DFT results

Q: What does ωB97M-V//ωB97X-D3(BJ) give for the gas-phase protolysis MoO2Br2 + N2H4 → MoO2(NH2NH)Br + HBr (remark: this method missed its lab check on activation energies)?
A: The transition-state enthalpy at 298 K (relative to the separated reactants, singlet path, step 2 of 2) is -0.2 kJ/mol.

Task: estimate the PBE0-D3(BJ)//ωB97X-D3(BJ) result for the gas-phase reaction Hf(N(CH3)2)4 + cyclo[NHSiH2NHSiH2] → Hf(NHSiH2NHSiH2N(CH3)2)(N(CH3)2)3 (second reactant: a molecular model of a silazane ring of two Si; surface modeled: silicon nitride) (remark: not checked against measurements; a structure keeps a stray imaginary mode).
Answer: transition-state enthalpy at 298 K (relative to the separated reactants, singlet path, step 2 of 2) -76.4 kJ/mol

Task: estimate the PW6B95-D3(BJ)//ωB97X-D3(BJ) result for TaI5 + N2H4 → Ta(NH2NH)I4 + HI (gas-phase protonolysis) (remark: the same calculation in ωB97M-V missed its lab check on activation energies).
Answer: transition-state enthalpy at 298 K (relative to the separated reactants, singlet path, step 1 of 2) -46.1 kJ/mol

Task: estimate the ωB97M-V//ωB97X-D3(BJ) result for the gas-phase ligand exchange Hf(N(CH3)2)4 + BH3 → HfH(N(CH3)2)3 + BH2N(CH3)2 (remark: not checked against measurements).
Answer: transition-state enthalpy at 298 K (relative to the separated reactants, singlet path, step 2 of 2) -108.4 kJ/mol

Q: What does r²SCAN-D4//ωB97X-D3(BJ) give for the homogeneous gas reaction in which Co(CO)2(NO) oxidatively adds SiH2Cl2 to afford CoH(SiHCl2)(CO)2(NO) (remark: the same calculation in ωB97M-V missed its lab check on activation energies; spin-contaminated; part of the path wasn't followed, so the barrier may be higher)?
A: The transition-state enthalpy at 298 K (relative to the separated reactants, singlet path) is -79.6 kJ/mol.

Task: estimate the PBE0-D3(BJ)//ωB97X-D3(BJ) result for the gas-phase ligand exchange Rh(CH2CHCH2)3 + AlH(CH3)2 → RhH(CH2CHCH2)2 + Al(CH2CHCH2)(CH3)2 (remark: not checked against measurements).
Answer: transition-state enthalpy at 298 K (relative to the separated reactants, singlet path, step 1 of 2) 5.4 kJ/mol

Q: What does PBE0-D3(BJ)//ωB97X-D3(BJ) give for the gas-phase oxidative addition CuCl + SiH2Cl2 → CuH(SiHCl2)Cl (remark: the same calculation in ωB97M-V missed its lab check on activation energies; part of the path wasn't followed, so the barrier may be higher)?
A: The transition-state enthalpy at 298 K (relative to the separated reactants, triplet path) is 222.3 kJ/mol.

Q: What does PW6B95-D3(BJ)//ωB97X-D3(BJ) give for the gas-phase ligand exchange Ni(CH2CHCH2)Cp + AlCl3 → Ni(CH2CHCH2)Cl + AlCpCl2 (remark: not checked against measurements)?
A: The transition-state enthalpy at 298 K (relative to the separated reactants, singlet path, step 1 of 2) is -40.6 kJ/mol.